DFT results

compound, space group, case, method, median phonon mean free path for heat conduction [nm], median phonon group velocity (heat-carrying modes) [km s⁻¹], median relaxation time of heat-carrying phonons [ps]
Ga3AlN4, Pm, at 300 K, r²SCAN, 610, 4.3, 130
Pt3BiO8, "P63mc, no. 186", at a temperature of 300 K, r²SCAN, 100, 2.3, 35
NaSr3BiO6, R-3c, at 300 K, r²SCAN, 33, 2.7, 11
AcCl3, "P63/m, no. 176", at a temperature of 600 K, r²SCAN+rVV10, 14, 1.8, 5.8
SmKF4, "Pnma, no. 62", at a temperature of 300 K, r²SCAN, 15, 2.4, 5.9
PuNiSrO6, "C2/c, no. 15", at a temperature of 600 K, r²SCAN+U, 12, 2.4, 4.8
Be2RbPH2, "Cmcm, no. 63", at a temperature of 300 K, r²SCAN, 15, 3.5, 3.6
BaSiTeO6, P312, at 600 K, r²SCAN, 12, 2.8, 4.8
ZrLaSbO6, "P312, no. 149", at a temperature of 300 K, r²SCAN, 21, 2.6, 8.1
Ce2BaO4, "Pnma, no. 62", at a temperature of 300 K, r²SCAN+U, 15, 2.3, 6.8
Cd2ZnO3, Imm2, at 300 K, r²SCAN, 37, 2.2, 16
Zn2Ca3P4, "C2/m, no. 12", at a temperature of 600 K, r²SCAN, 11, 3.0, 3.4
HoSeO3F, "P21/c, no. 14", at a temperature of 300 K, r²SCAN, 24, 2.3, 8.4
InTe, "R3m, no. 160", at a temperature of 600 K, r²SCAN+rVV10, 40, 1.4, 26
Cr4FeCuS8, "F-43m, no. 216", at a temperature of 600 K, r²SCAN, 58, 3.2, 14
ordered Sr0.5Ca0.5Se0.5S0.5, "R3m, no. 160", at a temperature of 300 K, r²SCAN+rVV10, 34, 2.4, 12